DFT-PBEsol run on CoGa4Al (I4/mcm), aluminum-site tin (SnAl), 1 in 4 finished: density of states within about 0.4 eV of the Fermi energy = 0.368 states/eV per atom
DFT-PBEsol run on CrCo5 (Pm) (remark: doubtful: it relaxed to a cell whose proportions differ from the given one's by over 8%) finished: density of states within about 0.4 eV of the Fermi energy = 1.220 states/eV per atom, spin polarisation in the vicinity of the Fermi level = -8.35 %, maximum atom-resolved spin moment = 1.390 μ_B
DFT-PBEsol run on BaSrGe2 (Pmc2_1) finished: density of states within about 0.4 eV of the Fermi energy = 0.450 states/eV per atom
DFT-PBEsol run on Ge7Si5C2 (R3m), germanium-site phosphorus (PGe) (site 7 of 7), 14.3% P finished: density of states within about 0.4 eV of the Fermi energy = 0.152 states/eV per atom
MN15-L run on Ti4GaSiC2 (P-6m2), neutral titanium-on-gallium antisite defect (TiGa), 32-atom cell finished: density of states within about 0.4 eV of the Fermi energy = 0.444 states/eV per atom
DFT (r2SCAN) run on CaGa4 (Fmmm) finished: density of states within about 0.4 eV of the Fermi energy = 0.203 states/eV per atom
hybrid DFT (HSE06) run on Nb2W2STe7 (P3m1), neutral Nb-on-W antisite (next to 3 S and 3 Te), 36-atom cell finished: density of states within about 0.4 eV of the Fermi energy = 0.423 states/eV per atom
r²SCAN+rVV10 run on Nb3Mn8Ir (P3m1), neutral manganese-site vacancy (VMn) (site 2 of 4), 36-atom cell (remark: doubtful) finished: density of states within about 0.4 eV of the Fermi energy = 0.931 states/eV per atom, spin polarisation in the vicinity of the Fermi level = 13.87 %, total spin magnetic moment of the cell = 27.36 μ_B, maximum atom-resolved spin moment = 2.795 μ_B
hybrid DFT (HSE06) run on TiNb15 (Pm-3m), neutral niobium-site vacancy (VNb) (site 3 of 4), 32-atom cell finished: density of states within about 0.4 eV of the Fermi energy = 0.958 states/eV per atom
GFN1-xTB (tight binding) run on WTiMo2Se8 (Imm2) finished: density of states within about 0.4 eV of the Fermi energy = 0.396 states/eV per atom
r²SCAN+SOC run on MgTa3B8 (P6/mmm), Ag substituting for Mg, 1 in 4 finished: density of states within about 0.4 eV of the Fermi energy = 0.244 states/eV per atom
hybrid DFT (HSE06) run on Y4CuSn8 (Pmm2) (remark: doubtful) finished: density of states within about 0.4 eV of the Fermi energy = 0.297 states/eV per atom
DFT (r2SCAN) run on MgMnIn4Se7S (Cm) finished: density of states within about 0.4 eV of the Fermi energy = 0.098 states/eV per atom, spin polarisation in the vicinity of the Fermi level = 89.80 %, maximum atom-resolved spin moment = 4.350 μ_B
hybrid DFT (HSE06) run on Mg3NiIn3Ge2 (P31m) finished: density of states within about 0.4 eV of the Fermi energy = 0.234 states/eV per atom
r²SCAN+SOC run on NbW6Mo (Cmmm) finished: density of states within about 0.4 eV of the Fermi energy = 0.375 states/eV per atom
MS-B86bl run on IrNi5 (Amm2) finished: density of states within about 0.4 eV of the Fermi energy = 1.304 states/eV per atom, spin polarisation in the vicinity of the Fermi level = -45.62 %, maximum atom-resolved spin moment = 0.904 μ_B